r2SCAN ΔSCF on r2SCAN+rVV10 geometries run on bare β-Si3N4(0001), I atom (bonded to Si, and to Si of the surface; one of 2 alike) of intact adsorbed SiH2I2, coverage 0.67 per nm² (remark: its lab check passed, but had no case like this; the surface is metastable, as it has a lower form; at best metastable, as a reacted form is lower) finished: binding energy E_b of the iodine 3d5/2 level with respect to the vacuum level of the surface without adsorbates (calibrated to one measured line) = 627.03 eV